Calculated properties

[r2SCAN] YHfRe4 (space group P63mc), (11-20) surface plane: work function = 4.06 eV
[r2SCAN+rVV10] ZnInAlO4 (space group P2/m): calculated bandgap energy = 2.28 eV